We ran r²SCAN on KTcO4 (potassium pertechnetate) (space group I4_1/a) (at p = 3 GPa) (remark: doubtful) and found that its hole conductivity effective mass (directional harmonic mean) is 3.663 m_0.
When ZrSi7C8 (space group P3m1) is calculated with GFN1-xTB (tight binding), the hole conductivity effective mass (directional harmonic mean) is 1.455 m_0.